{"formula": "gaseous HfF2", "xc": "PBE0-D3(BJ)", "distance from the central Hf to the ligand F atom [angstrom]": 1.872, "IAO atomic charge at the Hf centre [e]": 0.95, "Bader charge of the central Hf atom [e]": 1.47}
{"formula": "ligand-transfer intermediate in the gas-phase reaction HfF4 + SiH2Cl2 → HfHF3 + SiHCl2F", "case": "singlet state, old and new bonds both present", "xc": "ωB97X-D3(BJ)", "r(Hf–F) of the scissile bond [angstrom]": 2.32, "Hf-F Mayer bond order (bond broken by the reaction)": 0.24, "r(Si–H) of the scissile bond [angstrom]": 1.69, "Si-H Mayer bond order (bond broken by the reaction)": 0.51, "Hf–H distance (bond formed in the reaction) [angstrom]": 1.99, "bond order (Mayer) of the Hf–H bond formed on going from reactants to products": 0.42}
{"formula": "gaseous HfF2Cl2", "case": "name: dichlorodifluorohafnium", "xc": "ωB97X-D3(BJ)", "Hf–F distance (center to ligand) [angstrom]": 1.891, "Hf–Cl distance (center to ligand) [angstrom]": 2.330, "∠Cl–Hf–Cl [degrees]": 111, "smallest ∠(Cl–Hf–F) [degrees]": 109, "max. bond angle Cl-Hf-F [degrees]": 110, "∠F–Hf–F [degrees]": 108}
{"formula": "gaseous HfF", "xc": "PBE0-D3(BJ)", "remark": "spin-orbit coupling is treated only roughly", "distance from the central Hf to the ligand F atom [angstrom]": 1.850, "IAO atomic charge at the Hf centre [e]": 0.44, "Bader charge of the central Hf atom [e]": 0.72}